{"compound": "cyclo[C(C(CH)(CH3))CHCHC(CH2)CHCH] adsorbed on Ru(10-11)", "method": "RPBE//rev-vdW-DF2", "remark": "the same calculation in rev-vdW-DF2 missed its lab check", "formation energy (reference species: CH4(g), H2(g)) [eV]": 10.29}
{"compound": "amorphous InGaZnO4 with one added water molecule (intact or forming two hydroxyl groups)", "system": "at a site beside a void where it rests at charge 0 as two hydroxyls, with O bonded to Zn at 2.01 Å, Zn at 2.06 Å, In at 2.20 Å, and O bonded to Ga at 2.02 Å, In at 2.12 Å, Fermi level at the conduction band minimum, against water vapour", "method": "DD-PBE0", "remark": "a learned potential made the glass; not checked against measurements, and a related check on crystals missed; without dispersion; one site in one model", "defect formation energy E^f[X^q] for q = 0 [eV]": -0.82}
{"compound": "MoCpN adsorbed on Mo(111)", "method": "RPBE//rev-vdW-DF2", "remark": "the same calculation in rev-vdW-DF2 missed its lab check", "formation energy referenced to solid Mo and gas-phase CH4, NH3 and H2 [eV]": 4.76}
{"compound": "CH3CH2C(O)CHCHCHCH* on Ir(111)", "method": "optB88-vdW//rev-vdW-DF2", "remark": "the same calculation in rev-vdW-DF2 missed its lab check", "formation energy taking CH4(g), H2O(g) and H2(g) as reference states [eV]": 5.40}
{"compound": "RhF adsorbed on the Rh(111) surface precovered with 15.9 × 10^14 Si atoms/cm²", "system": "in-plane cell area 1.01 nm²", "method": "optB88-vdW//rev-vdW-DF2", "remark": "the same calculation in rev-vdW-DF2 missed its lab check on clean surfaces", "formation energy with Rh(s), HF(g) and H2(g) as reference states [eV]": -0.60, "shift in adsorption energy vs. the clean surface (positive if weaker) [eV]": -1.53}